## SiO2 on (110) silicon, Si atom (bonded to 3 O at 1.63 to 1.64 Å and 1 Si at 2.55 Å; 1.4 Å from the defect's centre; 4.5 Å into the amorphous SiO2 from the interface) at an O vacancy (charge 0; 5.5 Å into the amorphous SiO2 from the interface) in a stack
PBEsol ΔSCF on HSE06 geometries results
remark: atoms' shifts narrowly missed their lab check; one small model of the interface; the frozen core made Si's shifts 12% too large in test molecules; includes this model's interface dipole
core-level Si 2p binding-energy shift (relative to the mean line inside the Si without the defect): 3.12 eV
initial-state part of the Si 2p shift (relative to the mean line inside the Si without the defect): 1.43 eV
final-state (screening) part of the Si 2p shift (relative to the mean line inside the Si without the defect): 1.69 eV